Computed values

Crystal; Symmetry; Case; experiment; Functional; Remark; Result
HfZrO4 (001) surface; #11; film thickness 21.4 Å; -; DFT-PBEsol; doubtful: the cells may differ in a second way, such as a distortion that only some of them made, so their differences needn't come from the stated change; calculated band gap 3.6 eV
hexagonal GaTe; P63/mmc; sheet, 4 layers; GaTe (C2/m): ionisation energy = 4.95 eV; DFT (LDA); -; valence band maximum below the vacuum level 4.8 eV
MnZn3 (0001) surface; #194; film thickness 4.3 Å; -; DFT-PBE; -; work function Φ 4.3 eV
KAlTe2; #140; -; -; DFT-PBEsol; -; highest zone-center phonon frequency of the computed cell 335.8 cm^-1
VPO5; #12; Ge replacing P (Ge_P), 1-in-4 replacement; -; DFT-PBEsol; doubtful: the moment doesn't fit the electron count, so bands are partly filled on this k-mesh; "total magnetic moment per cell 0.536 μ_B; maximum local spin moment 0.061 μ_B"
rutile SnO2 (001) surface; #136; film thickness 8.0 Å; -; DFT (r2SCAN); -; "average nearest-neighbor distance 2.004 Å; geometric slab thickness excluding atomic radii 6.615 Å; shortest interatomic contact 1.962 Å"
Bi3InS3Se3; #8; I replacing Se (I_Se) (next to 6 Bi), 1-in-9 replacement; -; PBE+D3(BJ); -; "a-axis length 7.037 Å; unit cell dimension b 4.061 Å; cell parameter along the c axis 18.77 Å; average distance from the impurity site to the 6 nearest atoms 3.277 Å; volume change per atom 2.323 %"
TiGe3N4O2; #1; -; -; DFT-PBEsol; -; atomic volume 15 Å³/atom
In4Sn (010) surface; #12; film thickness 7.1 Å; -; DFT (LDA); -; N(E) within ~0.2 eV of EF 0.596 states/eV per atom
Mg4SiGe; #123; -; -; DFT-PBE; -; "crystallographic density Dx 2.525 g/cm³; average nearest-neighbor distance 2.762 Å; average distance from Ge to its 8 nearest neighbors 2.770 Å; average distance from Si to its 8 nearest neighbors 2.760 Å"
TaMoS2Se2; #187; -; -; DFT (LDA); doubtful; N(E) within ~0.4 eV of EF 0.402 states/eV per atom
WGeSi (001) surface; #12; film thickness 12.2 Å; -; DFT-PBE; -; specific surface energy 1.3 J m⁻²
SnGeO4; -; (100) film, t_film ≈ 10 Å, surface ∥ parent {110}_tet, Te replacing the outermost O; -; DFT-PBEsol; -; work function Φ 4.7 eV
CdNi2O4; #227; -; -; MACE-MPA-0 (machine-learned potential); -; "single-crystal elastic constant C11 174.2 GPa; single-crystal elastic constant C12 174.1 GPa; single-crystal elastic constant C44 82.64 GPa; highest zone-center phonon frequency of the computed cell 582.9 cm^-1"
InGa3TeSe3; P3m1; P substituting for Se (site 2 of 3), 1 in 12; -; PBE+D3(BJ); -; "a-axis length 3.932 Å; cell parameter along the c axis 16.07 Å; average distance from the impurity site to the 3 nearest atoms 2.493 Å; volume change per atom -1.361 %"
Ti2NbAl3 (10-10) surface; #164; film thickness 11.7 Å; -; DFT-PBE; doubtful: it includes the strain energy of another functional's geometry; specific surface energy 1.9 J m⁻²